DFT results

Within TM, Zr3Fe (P4/mmm) (remark: doubtful: it includes the strain energy of another functional's geometry) is found to have an energy of formation of -0.05 eV/atom.
HfGeO4 (I41/amd) was studied in DFT-PBEsol, where its energy of formation equals -2.70 eV/atom.
Within SevenNet-0 (machine-learned potential), Ca2PtAl3 (R-3m) is found to have an energy of formation of -0.67 eV/atom.
Within SOGGA, GaCdNO (Pca2₁, no. 29) (remark: doubtful: it includes the strain energy of another functional's geometry) is found to have an energy of formation of -0.81 eV/atom.
ordered Sn₀.₅Ge₀.₅PtO₄ (Immm, no. 71) was studied in AM05, where its energy of formation equals -0.99 eV/atom.
ordered Cs₀.₅Rb₀.₅NpCuS₃ (Amm2, no. 38) was studied in DFT (r2SCAN) (remark: doubtful: it includes the strain energy of another functional's geometry), where its energy of formation equals -1.56 eV/atom.
Within optPBE-vdW, Zr₂HfSe₂Te₄ (Cm, no. 8) is found to have an energy of formation of -1.05 eV/atom.
Within DFT (r2SCAN), BiInAu (P6₃mc, no. 186) is found to have an energy of formation of -0.08 eV/atom.
Within WC, ScHfCu (P4/nmm) (remark: doubtful: it includes the strain energy of another functional's geometry) is found to have an energy of formation of -0.12 eV/atom.
LiCl₂ (P1̄, no. 2) was studied in BLYP+D3 (remark: doubtful: it includes the strain energy of another functional's geometry), where its energy of formation equals -1.47 eV/atom.
Zn4SnSiGe2P8 (Cm) was studied in DFT (r2SCAN), where its energy of formation equals -0.21 eV/atom.
Within revTPSS, Al₅Co₂RhRu₂ (Pm, no. 6) (remark: doubtful: it includes the strain energy of another functional's geometry) is found to have an energy of formation of -0.72 eV/atom.
Within DFT-PBEsol, Cd2HgTe3 (Pmn21) is found to have an energy of formation of -0.30 eV/atom.
AuBa₄PTeS (Pm, no. 6) was studied in hybrid DFT (HSE06), where its energy of formation equals -1.50 eV/atom.
Ga7AlTe3Se5 (P3m1) was studied in DFT (LDA) (remark: doubtful: it includes the strain energy of another functional's geometry), where its energy of formation equals -0.44 eV/atom.
Within MS2, ordered KI₀.₇₅Cl₀.₂₅ (Pm3̄m, no. 221) (remark: doubtful: it includes the strain energy of another functional's geometry) is found to have an energy of formation of -1.75 eV/atom.
Within AM05, Cu₆Ni₅ (C2/m, no. 12) (remark: doubtful: it includes the strain energy of another functional's geometry) is found to have an energy of formation of 0.02 eV/atom.
Within vdW-DF-cx, Zn₂Sr₄La₃Ba (Amm2, no. 38) (remark: doubtful: it includes the strain energy of another functional's geometry) is found to have an energy of formation of 0.01 eV/atom.
Within DFT (r2SCAN), Au2GeSb (Pmmn) is found to have an energy of formation of 0.08 eV/atom.
Within DFT-PBEsol, Ti3Ir2NiGaSi2 (Amm2) is found to have an energy of formation of -0.82 eV/atom.
Within DFT-PBEsol, ordered Rb₁.₅KLi₀.₅Bi (R3̄m, no. 166) is found to have an energy of formation of -0.39 eV/atom.
Within hybrid DFT (HSE06), Fe3Co2Pd (P4/mmm) (remark: doubtful: it includes the strain energy of another functional's geometry) is found to have an energy of formation of -0.36 eV/atom.
Within DFT (r2SCAN), Sc₂S (P4/nmm, no. 129) is found to have an energy of formation of -1.43 eV/atom.
Cd₄ZnBeTe₆ (Cm, no. 8) was studied in AM05 (remark: doubtful: it includes the strain energy of another functional's geometry), where its energy of formation equals -0.38 eV/atom.
Sn₂Li₄SO₅ (Cm, no. 8) was studied in DFT-PBEsol, where its energy of formation equals -1.65 eV/atom.
Sb₂AsSe₂ (C2/m, no. 12) was studied in rev-vdW-DF2, where its energy of formation equals -0.18 eV/atom.
Within hybrid DFT (HSE06), ordered Mg₀.₅Cd₀.₅Se₀.₅Te₀.₅ (I2₁2₁2₁, no. 24) (remark: doubtful: it includes the strain energy of another functional's geometry) is found to have an energy of formation of -0.94 eV/atom.
FeAsTe (P2₁/c, no. 14) was studied in DFT-PBEsol, where its energy of formation equals -0.35 eV/atom.
Ga₅N₂As₂Sb (R3m, no. 160) was studied in WC (remark: doubtful: it includes the strain energy of another functional's geometry), where its energy of formation equals -0.07 eV/atom.
NiInO₃ (R3c, no. 161) was studied in hybrid DFT (HSE06) (remark: doubtful: it includes the strain energy of another functional's geometry), where its energy of formation equals -1.24 eV/atom.
Within hybrid DFT (HSE06), BiScS₂ (C2/c, no. 15) is found to have an energy of formation of -1.39 eV/atom.
Within PET-OMat-S (machine-learned potential), SnGe2C2Si7 (Cm) is found to have an energy of formation of 0.27 eV/atom.